compound; space group; system; theory; result
BaB6; Pm-3m; -; HSE06; theoretical E_gap 0.4 eV
(001)-oriented ordered PbS0.4Se0.6 surface; Immm, No. 71; 10.6 Å film; PBEsol; surface energy per unit area 0.6 J/m2
TiSnPtS6; Cm, No. 8; free-standing 2D crystal, 2 layers; rVV10; theoretical minimum direct band gap 0.892 eV
(10-10)-oriented HfTaN2 surface; P-3m1, No. 164; 7.7 Å film; HSE12s; density of electronic states g(E) within roughly 0.2 eV on either side of the Fermi level 0.448 states/eV per atom